Calculated properties

transition-state theory on r2SCAN+rVV10 predicts that the reaction Mo(CO)6 → Mo(CO)5* + CO at a full inhibitor layer of acetic acid (bound by AcOH + OH* → C2H3O2* + H2O; 3.4 per nm²), less one molecule per cell, on amorphous SiO2 with 4.1 OH per nm² (1.45 nm² cell, gas at 10 Pa) (remark: not checked against measurements; one patch of a glass that a learned potential made; the slab has a lower form; with estimated vibrations) has an Arrhenius E_a of the reaction from the adsorbed state at 250 °C of 1.39 eV, a log10 of the attempt frequency for reaction from the adsorbed state in s⁻¹ at 250 °C of 13.1, a base-10 logarithm of the unimolecular rate constant from the adsorbed state in s⁻¹ at 250 °C of -0.3, a base-10 logarithm of the reverse rate coefficient in s⁻¹ at 250 °C of 9.6, an Arrhenius activation energy for desorption of the gaseous product at 250 °C of 0.11 eV and a log₁₀ of the Arrhenius prefactor for desorption of the gaseous reaction product, in s⁻¹, at 250 °C of 13.5.
transition-state theory on ωB97M-V//r2SCAN+rVV10 predicts that the reaction N-H* + hexyne → N-(hexyne·H)* (hexyne = 3-hexyne) on amorphous Si3N4 film surface with NH2 and NH site densities of 4.3 and 4.3 nm⁻², respectively (1.16 nm² cell, gas at 10 Pa) (remark: r2SCAN+rVV10 missed its lab check on sticking probabilities; its edge-sharing tetrahedra may be unusually reactive; one patch of a glass that a learned potential made; the slab has a lower form) has an Arrhenius E_a of the reaction from the adsorbed state at 250 °C of 2.13 eV, a base-10 logarithm of the unimolecular rate constant from the adsorbed state in s⁻¹ at 250 °C of -9.5, a base-10 logarithm of the reverse rate coefficient in s⁻¹ at 250 °C of -13.3 and a log10 of the reaction probability at 250 °C of -19.5.
transition-state theory on rev-vdW-DF2//r2SCAN+rVV10 gives the reaction Ru(EtCp)2 → C14H17Ru* + H* (by C-H scission; Ru(EtCp)2 = bis(ethylcyclopentadienyl)ruthenium) on Ru(0001), with a full layer of H in fcc hollows (1.01 nm² cell, gas at 10 Pa) (remark: this method missed its lab check on sticking probabilities; another reaction may be faster) an Arrhenius E_a of the reaction from the adsorbed state at 250 °C of 1.60 eV, a base-10 logarithm of the unimolecular rate constant from the adsorbed state in s⁻¹ at 250 °C of -3.3, a base-10 logarithm of the reverse rate coefficient in s⁻¹ at 250 °C of 12.8 and a log10 of the reaction probability at 250 °C of -13.2.
transition-state theory on r2SCAN+rVV10 gives the reaction O-H* + MoO2Cl2 → O-MoO2Cl* + HCl at a full inhibitor layer of chlorotrimethylsilane (bound by SiMe3Cl + H* → SiC3H9* + HCl; 2.7 per nm²), less one molecule per cell, on a-Al2O3 (7.2 OH/nm²) (1.11 nm² cell, gas at 10 Pa) (remark: not checked against measurements; one patch of a glass that a learned potential made; the slab has a lower form; with estimated vibrations) an Arrhenius E_a of the reaction from the adsorbed state at 400 °C of 1.10 eV, a log10 of the attempt frequency for reaction from the adsorbed state in s⁻¹ at 400 °C of 13.2, a base-10 logarithm of the unimolecular rate constant from the adsorbed state in s⁻¹ at 400 °C of 5.0, a base-10 logarithm of the reverse rate coefficient in s⁻¹ at 400 °C of 8.7, an Arrhenius activation energy for desorption of the gaseous product at 400 °C of 0.35 eV and a log₁₀ of the Arrhenius prefactor for desorption of the gaseous reaction product, in s⁻¹, at 400 °C of 15.6.